formula & symmetry & case & theory & remark & result \\
\hline
CH$_3$CH$_2$O* on cod-precovered Ru(0001) (1.3 cod/nm²) & - & 1.59 nm² cell, cod: 1,5-cyclooctadiene & r²SCAN+rVV10//rev-vdW-DF2 & the same calculation in rev-vdW-DF2 missed its lab check on clean surfaces; the clean surface's cell may differ in width & change in adsorption energy relative to the clean surface (positive = weaker binding) 0.20 eV \\
aq. HO$_2$⁻ oxidation of Si(OH)$_3$-Ge(GeH$_3$)$_3$ (Si-Ge bond, cluster model for SiGe) & - & 1 M etchant, +3 explicit H2O, multi-step oxidation & r²SCAN-D4/SMD//B3LYP-D4 & this method missed its lab check & Gibbs free energy of the first transition state (Si-O bond formation) relative to the separated reactants at 25 °C 12.9 kJ mol⁻¹; free energy of the adduct intermediate relative to the isolated reactants at 25 °C -9.3 kJ mol⁻¹; G$_{rel}$ of TS2 (Ge–O formation, Si–Ge and O–O scission, H-transfer, 25 °C, zero at isolated reactants) -24.9 kJ mol⁻¹; ΔG of the product complex vs. separated reactants (25 °C) -452.8 kJ mol⁻¹ \\
cubic Y$_2$O$_3$ & #206 & defect pair of nitrogen incorporated on the oxygen sublattice and aluminum incorporated on the yttrium sublattice, charge +4, C1 symmetry, local vibrational mode: the 2nd highest of 6, an asymmetric O-N-O stretch & r2SCAN meta-GGA & - & kinetic energy distribution (KED) fraction for the N atom in the defect 0.61; modal KE fraction (O neighbour, 1.38 Å from defect N) 0.22; modal KE fraction (O neighbour, 1.33 Å from defect N) 0.14; displacement angle θ relative to ⟨100⟩ (defect N) 22 deg \\
the aqueous cleavage of the B-O bond of B(OH)2-OSi(OH)3 (a cluster model of borosilicate glass) by HF2⁻ & - & 6 further explicit waters, etchant at 1 mol/L, associative path & r²SCAN-D4/SMD//B3LYP-D4 & this method missed its lab check & Gibbs free energy of association of the separated reactants into the reactant complex at 25 °C -0.2 kJ mol⁻¹; Gibbs free energy of the first transition state (B-F bond formation) relative to the separated reactants at 25 °C 24.1 kJ mol⁻¹; Gibbs free energy of the first intermediate (adduct) relative to the separated reactants at 25 °C -2.9 kJ mol⁻¹; Gibbs free energy of the second intermediate (adduct) relative to the separated reactants at 25 °C 14.7 kJ mol⁻¹; ΔG(separated reactants → B-O cleavage TS3) at 25 °C 24.3 kJ mol⁻¹; ΔG of the product complex vs. separated reactants (25 °C) 6.5 kJ mol⁻¹ \\
a-As$_2$Se$_3$ & - & reaction As-Se + HF → As-F + H-Se of one molecule with one As-Se bond, for one 2.49 Å As–Se bond chosen for its low-energy transition state, attacked As coordinated by 3 Se, leaving Se by 2 As, As–Se–As angle 90° & r²SCAN on r²SCAN+rVV10 geometries & not checked against measurements; a learned potential made the glass & reactant complex energy with respect to the isolated molecule and the empty glass -0.19 eV \\
a shorted capacitor of tetragonal (P42/nmc) HfO2 (100) between Ta-ended TaN(111) electrodes & - & 8 cation planes thick, clamped to the polar phase's lattice, pseudocubic indices, fourfold axis in the plane along the polar phase's long axis, rock-salt TaN strained to fit the film, abrupt single-domain model & PBEsol with a finer k-mesh on r²SCAN+rVV10 geometries & the same calculation in HSE06 missed its lab check; an electrode reconstructed & electron injection barrier (average of top and bottom contacts) 0.69 eV; average p-type Schottky barrier height of the two interfaces 3.90 eV \\
amorphous 2:3:1 indium-gallium-zinc oxide & - & O atom (bonded to 1 In and 3 Ga; 3.56 Å from the defect) at an O vacancy (charge +2; the missing O was bonded to 2 In and 2 Ga; nearest metals Ga at 2.2 Å, In at 2.4 Å, In at 2.5 Å, Ga at 3.0 Å and Ga at 3.3 Å) & LAK on r²SCAN geometries & such values missed their lab check; a learned potential made the glass & C_Q (e²qQ/h) of ¹⁷O 4.20 MHz \\
GeO$_2$(110) (rutile, initially clean) + 5.6 HCl(ads) per nm² & - & reaction HCl(g) → HCl(surface, split or whole), simulation cell with a 1.07 nm² cross-section parallel to the surface & rev-vdW-DF2//r²SCAN+rVV10 & not checked against measurements; sensitive to the slab's thickness & average reaction energy from zero to this coverage -1.04 eV; mean energy change of the reaction on going from 3.7 nm⁻² to this coverage -0.38 eV \\
rutile TiO2 with 2 La for Ti and 1 W for Ti in 16 formula units & - & lowest arrangement found, stress-free, space group P1, the ideal rutile cell's axes a ≤ b, single domain at 0 K and fixed strain & r²SCAN+rVV10 with PBEsol's Born charges and ε∞ & this method missed its lab check; the rutile cell is partly reconstructed; the rutile cell can't hold a distortion that may lower it; the cell is polar, so this may be a frozen ferroelectric's response; undoped rutile TiO2 comes out much too soft & orientationally averaged static dielectric constant 54.1; static dielectric constant ε$_0$ in the a direction 57.4; b-axis static k value 51.1; total (ionic + electronic) dielectric constant in the c direction 53.7 \\
the aqueous equilibrium [Ag(C2H3N3)(H2O)2]⁺ + C2H3N3 ⇌ [Ag(C2H3N3)2]⁺ + 2 H2O & - & ligand, in any protonation state: 1,2,4-triazole & DLPNO-CCSD(T)/CBS//B3LYP-D4 plus ωB97M-V/SMD solvation with no outer waters & the same calculation in ωB97M-V/SMD missed its lab check; the method's mean absolute error on like measurements is 9.5 log units & log K for binding at 25 °C 5.3 \\
bond-breaking step HCOOH* → HCOO* + hydrogen adatom on iridium (211) with a preadsorbed CO density of 9.1 nm⁻² & - & 1.09 nm² of surface per periodic cell & RPBE//rev-vdW-DF2 & - & transition-state energy relative to the separately adsorbed products 0.93 eV; TS energy shift, covered minus clean surface, gas-referenced 1.51 eV \\
Zn(C$_2$H$_5$)$_2$_ads on platinum (111) & - & - & rev-vdW-DF2 & this method missed its lab check on binding energies; some starts fell apart, so it may be short-lived & adsorption free energy in the harmonic approximation at 200 °C and 10 Pa -0.35 eV; adsorption free energy in the harmonic approximation at 300 °C and 10 Pa -0.10 eV; adsorption free energy in the harmonic approximation at 400 °C and 10 Pa 0.14 eV \\
H interstitial in amorphous In-Sn-O (In:Sn = 5:1) & - & charge +1, H bonded to an O whose In neighbours lie at 2.12, 2.19, 2.63 Å, next O at 1.51 Å from the H & r2SCAN meta-GGA & a learned potential made the glass; this method's wavenumbers just missed their lab check & harmonic ν(O-H) 2607 cm⁻¹; r(O–H) 1.021 Å; Bader charge of H 0.63 e \\
Mo(111) with one top-layer Mo atom replaced by Hf & - & - & rev-vdW-DF2 & - & perpendicular height of hafnium measured from the outermost atoms of the clean surface 0.27 Å; deviation of the hafnium atom from the regular lattice position 0.27 Å; distance between Hf and the closest Mo atom 2.73 Å; Bader charge on Hf 0.80 e; maximum host-atom displacement 0.05 Å \\
InP(110) surface carrying 4.1 adsorbed iodine atoms per nm², with no adsorbates beforehand & - & simulation cell with a 1.47 nm² cross-section parallel to the surface & HSE06//r²SCAN+rVV10 & a rebuilt layer, which a real surface needn't reach; r2SCAN+rVV10 missed its lab check on level shifts & vacuum-level shift ΔE$_{vac}$ from the unmodified surface, with the slab-interior potential as reference 0.93 eV \\
Ga$_3$AlP$_4$ & #215 & calcium incorporated on the gallium sublattice, ordered alloy, chemical potentials referenced to the elemental phases & rev-vdW-DF2 with HSE06 band edges & not converged with the cell's size; not checked against measurements & ΔH$_f$ (E$_F$ = E$_{VBM}$ + E$_g$/2) 0.59 eV; energetically most favorable charge state, Fermi level halfway between VBM and CBM -1 e \\